Calculated properties

[HSE06 hybrid DFT] Zr3NbPd2, (110) slab, about 10 Å thick ({110} on the underlying cubic axes), with Cu for the outermost Pd: electron work function = 4.0 eV
[GGA-PBEsol] Co2Ge3O8 in C2/m, (100) surface, 14.3 Å film: electron work function = 4.8 eV
[HSE06 hybrid DFT] (11-20) Ti2Ni3Si4 surface in P-3m1, No. 164, 7.6 Å film: electron work function = 4.4 eV
[r2SCAN meta-GGA] (001) Zr2N surface in I4_1/amd, No. 141, 9.5 Å film: electron work function = 3.2 eV
[HSE06 hybrid DFT] (001) CaPdIn2 surface in Cmcm, No. 63, 7.7 Å film: electron work function = 3.8 eV
[HSE06 hybrid DFT] Sr2Ni2Sn2N in C2/m, (010) surface, 10.4 Å film: electron work function = 3.7 eV
[r2SCAN meta-GGA] (100) Ca3Ir2B surface in C2/c, No. 15, 9.0 Å film: electron work function = 3.1 eV
[MS-PBEl] (0001) SnTe2 surface in P-3m1, No. 164, 11.4 Å film: electron work function = 4.8 eV